Simulation summary

Task: estimate the r2SCAN result for the (1 0 1) face of lanthanum silver magnesium fluoride (LaAgMg2F8) (No. 139) (remark: perhaps lowered by a distortion).
Answer: surface energy 0.20 J/m²

Task: estimate the r2SCAN result for the Zr-Co-In compound Zr5CoIn3 (No. 193) (remark: the magnetic order is undecided).
Answer: largest atomic moment 1.32 μB, magnetisation 0.06 T, size of the spin polarisation at Fermi level 17 % and lead of parallel spins over the best other order 7 meV per magnetic atom

Task: estimate the G0W0@r2SCAN result for TeO3 (R-3c).
Answer: calculated excess of the least direct gap over the band gap by G0W0, before the exciton 0.03 eV

Task: estimate the r2SCAN result for Mg2Cu3Be (P63/mmc).
Answer: net magnetic moment 0.00 μB per atom

Q: What does r2SCAN give for LaO4Y (No. 11) (temperature: 300)?
A: The lattice thermal conductivity in its best direction at 300 K by the Boltzmann equation in r2SCAN is 7.97 W/(m K), the mean lattice thermal conductivity with one isotope of each element at 300 K by the Boltzmann equation in r2SCAN is 6.73 W/(m K), the share of the heat-carrying phonons' scattering that is by four-phonon collisions at 300 K by the Boltzmann equation in r2SCAN is 4.5 %, the free path beyond which half of the heat is carried at 300 K by the Boltzmann equation in r2SCAN is 35.2 nm, the lattice thermal conductivity along a at 300 K by the Boltzmann equation in r2SCAN is 6.71 W/(m K) and the lattice thermal conductivity along b at 300 K by the Boltzmann equation in r2SCAN is 7.97 W/(m K).

Q: What does Boltzmann equation in r2SCAN+rVV10 give for Cd5OS4 (No. 119)?
A: The share of the lattice thermal conductivity that is tunnelling between modes at 300 K by the Boltzmann equation in r2SCAN is 2.72 %, the ratio of the best direction's lattice thermal conductivity to the worst's at 300 K by the Boltzmann equation in r2SCAN is 1.67, the lattice thermal conductivity in its worst direction at 300 K by the Boltzmann equation in r2SCAN is 3.14 W/(m K), the mean width of the phonons, as a share of their frequency, at 300 K by the Boltzmann equation in r2SCAN is 1.40 % and the mean lattice thermal conductivity at 300 K by the Boltzmann equation in r2SCAN is 4.54 W/(m K).

Q: What does r2SCAN give for 4H-Ag (No. 194)?
A: The density is 10.35 g/cm³, the energy above competing phases is 3 meV/atom, the cohesive energy is 2.87 eV/atom and the states at Fermi level is 0.26 per eV per atom.
As measured, Ag (Fm-3m) has a density of 10.5 g/cm³ (pure) and a cohesive energy of 3 eV per atom (heat of atomization).

Q: What does r2SCAN give for Ti3SiN2 (P63/mmc)?
A: The bulk modulus is 219 GPa.

Q: What does HSE06 give for strontium palladium oxide (Sr4PdO6) (No. 167)?
A: The lattice thermal conductivity in its best direction at 300 K by the Boltzmann equation in HSE06 is 3.93 W/(m K).

Task: estimate the r2SCAN with independent particles and HSE06's gap, at long wavelengths result for strontium lead oxide (Sr2PbO4) (No. 64) (gap: HSE06, wavelength: 589, thickness: 500).
Answer: long-wave refractive index by independent particles 2.014 and long-wave birefringence by independent particles 0.052

Task: estimate the r2SCAN result for Br4CsNbS (No. 5) (remark: without LO-TO splitting).
Answer: highest zone-center phonon frequency 528 cm⁻¹

Task: estimate the Meep, on r2SCAN result for nickel beryllium silicide (Ni6BeSi) (No. 123) (gap: HSE06).
Answer: mask's difference in best focus between two pitches 7.5 nm and contrast of the mask's dense lines 94.7 %

Task: estimate the r2SCAN result for the Tb-Fe-Al compound TbFe2Al (No. 164) (remark: 4f moments left out).
Answer: largest atomic moment 2.69 μB, magnetisation 0.75 T, size of the spin polarisation at Fermi level 28 % and lead of parallel spins over the best other order 11 meV per magnetic atom

Task: estimate the HSE06 result for Cu3S2Se2Ta (No. 35).
Answer: formation energy -0.71 eV per atom

Q: What does HSE06 give for As2BBaKO8 (No. 9)?
A: The calculated least direct gap is 6.16 eV and the calculated band gap with spin-orbit coupling is 6.13 eV.

Task: estimate the r2SCAN+rVV10, Reuss's bound at 300 K result for lithium tin selenide (LiSn4Se8) (No. 216).
Answer: Reuss bulk modulus at 300 K by r2SCAN 41.0 GPa

Task: estimate the r2SCAN+U result for strontium iron aluminum oxide (Sr2FeAlO6) (No. 225).
Answer: volume 10.8 Å³ per atom

Q: What does G0W0@r2SCAN, with spin-orbit coupling where it matters, at 300 K give for S4SeZn5 (No. 119)?
A: The density-of-states mass of the electrons by G0W0 is 0.19 mₑ.

Task: estimate the PBEsol result for the Gd-Ru-Al compound Gd2Ru3Al (No. 194).
Answer: mean spin polarisation of a current that phonons alone scatter 36 %, largest spin polarisation along any direction of a current that phonons alone scatter 45 %, size of the mean spin polarisation of a current that phonons alone scatter 36 % and phonon-limited resistivity at 300 K along the best direction 95.91 μΩ cm

Q: What does r2SCAN give for half-Heusler AsLiZn (No. 216)?
A: The volume is 17.2 Å³ per atom.

Q: What does r2SCAN+rVV10 give for Hg2CdSe3 (Cc)?
A: The net magnetic moment is 0.00 μB per atom.

Task: estimate the r2SCAN result for samarium iridium antimonide (SmIrSb) (No. 62).
Answer: formation energy -1.00 eV per atom

Task: estimate the linear response in r2SCAN result for NiAs-type CuSn.
Answer: electron-phonon coupling λ 0.35

Task: estimate the r2SCAN result for MoSi2-type Al2Os.
Answer: volume 13.8 Å³ per atom